Computed values

compound  symmetry  system  theory  θD^el [K]
BiInSb2Te6  C2  C2 order with 58% unlike pairs  PET-OMAD-S (machine-learned potential)  130.4